{"compound": "4H-SiC", "space_group": "P63mc", "system": "Pt on Si's site, 4H polytype, charge +1, spin 1/2, on the hexagonal site of Si, about Cs symmetry, nucleus: C with 4 Si at 1.88 to 1.89 Å, 4.79 Å from the atom with the most spin", "method": "r2SCAN on HSE06 geometries", "net unpaired spin inside the atomic Voronoi polyhedron [electrons]": 0.023}
{"compound": "monoclinic hafnium dioxide", "space_group": "#14", "system": "defect pair of barium substituting for hafnium and fluorine in an interstitial position, charge 0, spin 1/2, about C1 symmetry, nucleus: Hf with 7 O at 2.05 to 2.26 Å, 2.23 Å from the atom with the most spin", "method": "HSE06 hybrid DFT", "remark": "a lower, rearranged state exists", "net unpaired spin inside the atomic Voronoi polyhedron [electrons]": -0.008, "p-projected spin magnetization within the atom's PAW sphere [electrons]": -0.001, "d contribution to the site's PAW-sphere spin magnetisation [electrons]": -0.008}
{"compound": "silicon", "system": "defect pair of a gold substitutional and an antimony substitutional, charge -1, spin 1/2, about Cs symmetry, nucleus: Si with 4 Si at 2.36 to 2.37 Å, 3.8 Å from the atom with the most spin, mean of 2 alike", "method": "PBEsol on HSE06 geometries", "net unpaired spin inside the atomic Voronoi polyhedron [electrons]": 0.038}
{"compound": "hexagonal lanthanum(III) oxide", "system": "defect pair of zirconium substituting for lanthanum and a missing oxygen atom, charge +2, spin 1/2, on the O site with 4 La at a mean 2.39 Å, about C3v symmetry, nucleus: La with 7 O at 2.35 to 2.79 Å, 3.72 Å from the atom with the most spin", "method": "PBEsol on HSE06 geometries", "net unpaired spin inside the atomic Voronoi polyhedron [electrons]": 0.036}
{"compound": "m-zirconium oxide", "system": "defect pair of aluminum substituting for zirconium and tantalum substituting for zirconium, charge +1, spin 1/2, about C1 symmetry, nucleus: Ta with 7 O at 1.95 to 2.26 Å, part of the defect, 4.04 Å from the atom with the most spin", "method": "PBEsol on HSE06 geometries", "remark": "a lower, rearranged state exists", "net unpaired spin inside the atomic Voronoi polyhedron [electrons]": -0.001}